Computed values

Task: estimate the r2SCAN result for Nb segregant at the Ta-terminated Rh(111)/WC-type TaN(0001) coincidence interface (most favorable segregation site, 1 solute per 1.00 nm², supercell with 16:13 surface cells, rotation angle 13.9°, in-plane strains in TaN of 1.5% and 1.5%) (remark: an idealized interface, with no sites tried inside the TaN).
Answer: minimum Nb-Rh distance from the solute 2.66 angstrom, Q<sub>Bader</sub>(Nb solute) 1.49 e, magnetic moment of the Nb solute (Hirshfeld) 0.00 μB and Voronoi cell volume of the Nb solute 13.9 Å³